crystal, symmetry, method, calculated band gap [eV]
C₁₆H₁₂N₈O₂, "P-1, triclinic", SCAN+rVV10, 2.21
Al₆CuAg₂, "Immm, orthorhombic", r²SCAN+rVV10, 0.00